Calculated properties

Mo$_3$Si in Pm$\bar{3}$n, No. 223, O interstitial defect, most stable site, O taken from O2 gas | RPBE on rescaled r2SCAN geometries (remark: not checked against measurements) | energy of solution ΔE$_{sol}$ (ZPE not included): 0.96 eV | heat of solution with the ZPE correction calculated in r2SCAN: 1.03 eV
WSi$_2$ in I4/mmm, No. 139, In interstitial defect | RPBE on r2SCAN geometries (remark: not checked against measurements; may not be converged with the cell's size; a lower, disordered structure isn't counted; it pushes an atom of Si off its site) | In defect formation energy (reference: elemental bulk In): 8.22 eV
Ru$_2$Al$_3$ in I4/mmm, No. 139, N bound to the Al vacancy, the lowest of the inequivalent Al sites, N next to 1 Al and 4 Ru, including the vacancy's formation, N taken from NH3 with release of H2, removed Al referred to the pure element | r2SCAN (remark: not checked against measurements) | energy of solution ΔE$_{sol}$ (ZPE not included): 3.98 eV | solution energy E$_{sol}$ including zero-point energy: 3.55 eV
NbN in P$\bar{6}$m2, No. 187, H bound to the Nb vacancy, H next to 2 Nb and 4 N, including the vacancy's formation, H taken from H2 gas, removed Nb referred to the pure element | r2SCAN (remark: not checked against measurements) | energy of solution ΔE$_{sol}$ (ZPE not included): 3.65 eV | solution energy E$_{sol}$ including zero-point energy: 3.77 eV
CuAl$_2$ in I4/mcm, No. 140, substitutional Si on the Al site | PBEsol on r2SCAN geometries (remark: not checked against measurements) | solution energy of Si relative to bulk Si and bulk Al: 0.26 eV
Ge dissolved interstitially in low-k organosilicate glass (SiCOH) with two CH3 groups for every three Si, charge +1, Fermi level at mid-gap, mean over cells' lowest sites | r2SCAN (remark: not checked against measurements; the glass is a bond-switching model) | solution energy with respect to elemental bulk Ge: 3.33 eV | solution energy (atomic Ge reference): -0.55 eV
interstitial Mo atom in Si-rich hydrogenated amorphous silicon nitride (a-SiN:H) containing 13 at.% H, charge +1, Fermi level at mid-gap, mean over cells' lowest sites | HSE06 on r2SCAN geometries (remark: not checked against measurements; the glass is a bond-switching model) | solution energy (atomic Mo reference): -2.91 eV
hydrogenated amorphous silicon nitride (a-SiN:H, 20 at.% H, Si$_{44}$N$_{62}$H$_{26}$ supercell), one triplet O2 molecule, at one cell's lowest site, centred 2.13 Å from the nearest atom of the undisturbed glass, closest contact O to H 2.15 Å | PBE0-D3(BJ) on r2SCAN+rVV10 geometries (remark: not checked against measurements; the glass is a bond-switching model; the search can miss sites where the gas takes an electron or reacts) | solution energy (relative to the free gas, negative if bound): 0.26 eV
NbB2 in P6/mmm, Ru on Nb's site | PBEsol on r2SCAN geometries (remark: not checked against measurements) | solution energy of Ru relative to bulk Ru and bulk Nb: 2.60 eV
NiSi in Pnma, No. 62, substitutional W on the Si site, rich limits set by the pure elements or spontaneous vacancies, ignoring other compounds | RPBE on r2SCAN geometries (remark: not checked against measurements) | heat of solution of bulk tungsten at the Ni-rich limit: 2.13 eV | heat of solution of bulk tungsten at the Si-rich limit: 3.05 eV
additional molybdenum atom in an amorphous SiBCN matrix containing 8% hydrogen, charge +4, Fermi level at mid-gap, mean over cells' lowest sites | HSE06 on r2SCAN geometries (remark: not checked against measurements; the glass is a bond-switching model; the guest binds to a flaw of the glass in some cells; the glass settled further in some cells) | solution energy (atomic Mo reference): -0.14 eV
interstitial Ba atom in organosilicate glass (SiCOH) with a single methyl group per Si, charge 0, mean over cells' lowest sites | r2SCAN+rVV10 on r2SCAN geometries (remark: not checked against measurements; the glass is a bond-switching model) | solution energy with respect to elemental bulk Ba: -0.21 eV | solution energy (atomic Ba reference): -2.40 eV
TiAl$_3$ in I4/mmm, No. 139, substitutional Zn on the Al site, the lowest of the inequivalent sites, rich limits set by the pure elements or spontaneous vacancies, ignoring other compounds | PBEsol on r2SCAN geometries (remark: not checked against measurements) | heat of solution of bulk zinc at the Ti-rich limit: -0.07 eV | heat of solution of bulk zinc at the Al-rich limit: 0.47 eV
CoSi in P2$_1$3, No. 198, O bound to the Co vacancy, O next to 2 Si and 1 Co, including the vacancy's formation, O taken from H2O with release of H2, removed Co referred to the pure element | r2SCAN (remark: not checked against measurements) | energy of solution ΔE$_{sol}$ (ZPE not included): 3.26 eV | solution energy E$_{sol}$ including zero-point energy: 3.05 eV
TaC in Fm$\bar{3}$m, No. 225, substitutional Ru on the Ta site, rich limits set by the pure elements or spontaneous vacancies, ignoring other compounds | PBEsol on r2SCAN geometries (remark: not checked against measurements) | heat of solution of bulk ruthenium at the Ta-rich limit: 2.36 eV | heat of solution of bulk ruthenium at the C-rich limit: 1.93 eV
an extra Rh atom in amorphous HfO2, charge 0, mean over cells' lowest sites | HSE06 on r2SCAN geometries (remark: not checked against measurements; a learned potential made the glass; the glass settled further in some cells) | solution energy (atomic Rh reference): -2.35 eV
interstitial Cd in amorphous SiO$_2$, charge +2, Fermi level at mid-gap, mean over cells' lowest sites | r2SCAN (remark: not checked against measurements; a learned potential made the glass) | solution energy with respect to elemental bulk Cd: 3.01 eV | solution energy (atomic Cd reference): 1.94 eV
amorphous-phase TiO$_2$, one He atom, at one cell's lowest site, centred 2.35 Å from the nearest atom of the undisturbed glass, closest contact He to O 2.41 Å | rev-vdW-DF2 on r2SCAN+rVV10 geometries (remark: not checked against measurements; a learned potential made the glass) | solution energy (relative to the free gas, negative if bound): 0.16 eV
Al$_3$Sc in Pm$\bar{3}$m, No. 221, P interstitial defect, most stable site, P next to 5 Al and 4 Sc, host Al displaced off the lattice sites, P taken from P2 gas | RPBE on rescaled r2SCAN geometries (remark: not checked against measurements) | energy of solution ΔE$_{sol}$ (ZPE not included): 1.15 eV | heat of solution with the ZPE correction calculated in r2SCAN: 1.18 eV
VN in P$\bar{6}$m2, No. 187, substitutional Co on the N site, rich limits set by the pure elements or spontaneous vacancies, ignoring other compounds | r2SCAN (remark: not checked against measurements) | heat of solution of bulk cobalt at the V-rich limit: 5.14 eV | heat of solution of bulk cobalt at the N-rich limit: 7.85 eV
phosphosilicate glass (PSG) with P:Si = 1:8 (Si$_{32}$P$_4$O$_{74}$ model), one CH4 molecule, at one cell's lowest site, centred 3.27 Å from the nearest atom of the undisturbed glass, closest contact H to O 2.67 Å | r2SCAN on r2SCAN+rVV10 geometries (remark: not checked against measurements; the glass is a bond-switching model) | solution energy (relative to the free gas, negative if bound): -0.09 eV
TiAlN$_2$ in I4$_1$/amd, No. 141, F bound to the Ti vacancy, F next to 2 Ti and 5 N and 1 Al, one Al atom moved from its own site to a site of Ti, including the vacancy's formation, F taken from F2 gas, removed Ti referred to the pure element | r2SCAN+rVV10 on rescaled r2SCAN geometries (remark: not checked against measurements) | energy of solution ΔE$_{sol}$ (ZPE not included): 2.63 eV | heat of solution with the ZPE correction calculated in r2SCAN: 2.67 eV
an extra Mg atom in amorphous InGaZnO4, charge +2, Fermi level at mid-gap, mean over cells' lowest sites | DD-PBE0 on r2SCAN geometries (remark: not checked against measurements; a learned potential made the glass) | solution energy (atomic Mg reference): -7.18 eV
interstitial Cu in amorphous Ta$_2$O$_5$, charge +2, Fermi level at mid-gap, mean over cells' lowest sites | r2SCAN (remark: not checked against measurements; a learned potential made the glass) | solution energy with respect to elemental bulk Cu: 0.08 eV | solution energy (atomic Cu reference): -3.81 eV
PtAl2 in Fm-3m, Cl trapped at a vacancy of Al, Cl next to 4 Pt and 6 Al, including the vacancy's formation, Cl taken from Cl2 gas, removed Al referred to the pure element | RPBE on rescaled r2SCAN geometries (remark: not checked against measurements) | energy of solution ΔE$_{sol}$ (ZPE not included): 2.26 eV | heat of solution with the ZPE correction calculated in r2SCAN: 2.27 eV
ZrN in Fm$\bar{3}$m, No. 225, substitutional Si on the N site | RPBE on r2SCAN geometries (remark: not checked against measurements) | dissolution energy of Si with bulk Si and N$_2$ as reference states: 4.90 eV
interstitial Na in amorphous TiSi, relaxed from the largest voids, mean over sites | r2SCAN (remark: not checked against measurements; a learned potential made the glass) | solution energy with respect to elemental bulk Na: 1.78 eV
an extra In atom in amorphous SiO2, charge +3, Fermi level at mid-gap, mean over cells' lowest sites | HSE06 on r2SCAN geometries (remark: not checked against measurements; a learned potential made the glass) | solution energy (atomic In reference): 3.73 eV
amorphous-phase Zr$_2$Al$_2$O$_7$, one He atom, at one cell's lowest site, centred 2.29 Å from the nearest atom of the undisturbed glass, closest contact He to O 2.38 Å | r2SCAN on r2SCAN+rVV10 geometries (remark: not checked against measurements; a learned potential made the glass) | solution energy (relative to the free gas, negative if bound): 0.27 eV
an extra Co atom in amorphous SiOCN with 11% H, charge +1, Fermi level at mid-gap, mean over cells' lowest sites | HSE06 on r2SCAN geometries (remark: not checked against measurements; the glass is a bond-switching model) | solution energy (atomic Co reference): -1.47 eV
interstitial Co in borosilicate glass at 4 B : 15 Si, charge 0, mean over cells' lowest sites | PBEsol on r2SCAN geometries (remark: not checked against measurements; the glass is a bond-switching model; this method may prefer other sites) | solution energy with respect to elemental bulk Co: 4.14 eV | solution energy (atomic Co reference): -1.69 eV
amorphous SiO$_2$ containing one OH for every six silicon atoms (simulated as Si$_{36}$O$_{75}$H$_6$), one He atom, at one cell's lowest site, centred 3.2 Å from the nearest atom of the undisturbed glass, closest contacts He to O 3.20 Å and He to O 3.21 Å | r2SCAN on r2SCAN+rVV10 geometries (remark: not checked against measurements; the glass is a bond-switching model) | solution energy (relative to the free gas, negative if bound): -0.01 eV